Calculated properties

substrate-free alpha-Al₂O₃ film (R-3c corundum) with (0001) orientation and 7 layers of cations, indexed on a 4.8 × 4.8 × 13.0 Å cell, 2×2 cell, bare, doped with 1 Y for Al per 78 Å² cell, dopants in the outermost cation layer by LDA on r2SCAN+rVV10 geometries (remark: the same calculation in r2SCAN+rVV10 missed its lab check) → segregation energy relative to the middle of the film (negative = favorable) -1.863 eV per Y
freestanding (001)-oriented monoclinic HfO₂ (P21/c) thin film with a thickness of 6 cation layers, 2×1 cell, bare, doped with 2 Y for Hf and 1 O vacancy per 53 Å² cell, dopants in the outermost cation layer by r2SCAN on r2SCAN+rVV10 geometries (remark: the same calculation in r2SCAN+rVV10 missed its lab check; the doped film is only metastable with the dopants in the middle) → segregation energy relative to the middle of the film (negative = favorable) -1.042 eV per Y
a free-standing (101) film of 6 cation layers cut from tetragonal (P42/nmc) ZrO2, indexed on a 3.6 × 3.6 × 5.2 Å cell, 1×2 cell, bare, doped with 2 Y for Zr and 1 O vacancy per 91 Å² cell, dopants in the second cation layer by r2SCAN on r2SCAN+rVV10 geometries (remark: the same calculation in r2SCAN+rVV10 missed its lab check) → segregation energy relative to the middle of the film (negative = favorable) -0.582 eV per Y